{"formula": "cubic NiIrBe2", "sg": "Fm-3m", "xc": "r2SCAN", "magnetization M [μ_B/atom]": 0.0}
{"formula": "monoclinic Pr3Ga5O12", "sg": "Pm", "xc": "r2SCAN", "volume [Å3/atom]": 12}
{"formula": "rhombohedral CaSnN2", "sg": "R-3m", "xc": "r²SCAN+rVV10", "magnetization M [μ_B/atom]": 0.0}
{"formula": "cubic NaSrYWO6", "sg": "F-43m", "xc": "r2SCAN", "conduction-band density of states effective mass [m0]": 4.56, "lightest principal electron mass [m0]": 0.71, "effective electron mass mn* in the direction of largest mass [m0]": 0.71, "CB to CB+1 separation ΔE at the CBM k-point [eV]": 1.54, "valence-band DOS effective mass [m0]": 8.65, "mh* along the lightest direction [m0]": 2.34}
{"formula": "orthorhombic AlPS4", "sg": "P222", "xc": "HSE06", "calculated smallest direct gap [eV]": 3.86}
{"formula": "cubic LiMgZnGa", "sg": "F-43m", "xc": "PBE", "E_f [eV per atom]": -0.2}
{"formula": "tetragonal KBa2AlTe4", "sg": "I-42m", "xc": "r2SCAN", "E_f [eV per atom]": -1.5}
{"formula": "rhombohedral Lu2Cu2HgSe5", "sg": "R3m", "xc": "HSE06", "E_f [eV per atom]": -1.2}
{"formula": "monoclinic Sr3Al2As4", "sg": "C2/c", "case": "temperature: 300, grain: 50", "xc": "Boltzmann equation in r²SCAN+rVV10", "Tr(κL)/3 at 300 K from DFT (r2SCAN) and the Boltzmann transport equation [W/mK]": 1.99, "lattice contribution to the thermal conductivity along the least conducting axis at 300 K, calculated by solving the BTE with the r²SCAN functional [W/mK]": 1.59, "κL,max/κL,min at 300 K (r2SCAN, BTE)": 1.38, "mean fractional phonon linewidth at T = 300 K from r²SCAN Boltzmann transport calculations [%]": 1.3, "ratio of coherence conductivity κc to total lattice thermal conductivity κL at 300 K (BTE with the r2SCAN functional) [%]": 9, "lattice thermal conductivity at 300 K for a grain size of 50 nm (dispersion-corrected r2SCAN) [W/mK]": 1.2}
{"formula": "CuAu-ordered CuInS2", "xc": "r²SCAN, quasi-harmonic to first order", "axial thermal expansivity (1/c)(dc/dT) at 300 K from the r2SCAN meta-GGA [10⁻⁶/K]": 8.6}
{"formula": "HgSCN", "sg": "Pnnm", "xc": "r²SCAN, of the electrons alone, at long wavelengths", "n": 2.067, "optical anisotropy Δn": 0.714}
{"formula": "tetragonal TiGeTe", "sg": "P4/nmm", "xc": "PBEsol", "ρ_calc [g cm⁻³]": 7.32, "total DOS at the Fermi energy [per eV per atom]": 0.32}